{"compound": "LaRu2Sn2B (lanthanum ruthenium tin boride)", "space_group": "P4/mmm", "method": "DFT (r2SCAN)", "ΔHf [eV per atom]": -0.48}
{"compound": "LiBa4Tl3", "space_group": "R-3m", "method": "DFT (r2SCAN)", "ΔHf [eV per atom]": -0.41}
{"compound": "CuAg4Te3Se8", "space_group": "C2/m", "method": "DFT (r2SCAN)", "Vzz at the Cu nucleus [×10²¹ V/m²]": 0.47, "EFG asymmetry parameter η at the Cu site": 0.48, "unsigned quadrupole coupling constant (QCC) of Cu [MHz]": 2.51, "max. NQR freq. (Cu) [MHz]": 1.30}
{"compound": "RbMgVI6 (rubidium magnesium vanadium iodide)", "space_group": "C2", "method": "r2SCAN+U+rVV10", "CBM effective mass [m_e]": 6.60}